Simulation summary

r²SCAN gives tetragonal MgTaCo2 (P4/mmm) a single-crystal elastic constant C11 of 249 GPa, a single-crystal elastic constant C12 of 84.5 GPa, a single-crystal elastic constant C13 of 57.9 GPa, a single-crystal elastic constant C33 of 169 GPa, a single-crystal elastic constant C44 of 77.4 GPa and a single-crystal elastic constant C66 of 95.4 GPa.

r²SCAN predicts that HfIrAl5 (P4/mmm) has a single-crystal elastic constant C11 of 253 GPa, a single-crystal elastic constant C12 of 46.7 GPa, a single-crystal elastic constant C13 of 82.1 GPa, a single-crystal elastic constant C33 of 245 GPa, a single-crystal elastic constant C44 of 74.5 GPa and a single-crystal elastic constant C66 of 59.6 GPa.

r²SCAN gives orthorhombic CaTi3Bi4 (Fmmm) a single-crystal elastic constant C44 of 32.9 GPa, a single-crystal elastic constant C55 of 37.6 GPa and a single-crystal elastic constant C66 of 45.7 GPa.

r²SCAN+rVV10 gives orthorhombic ordered Hg0.25Cd0.75Se (Pmn2_1) a single-crystal elastic constant C11 of 72.3 GPa, a single-crystal elastic constant C12 of 47.3 GPa, a single-crystal elastic constant C13 of 39.9 GPa, a single-crystal elastic constant C22 of 72.4 GPa, a single-crystal elastic constant C23 of 40.0 GPa and a single-crystal elastic constant C33 of 83.5 GPa.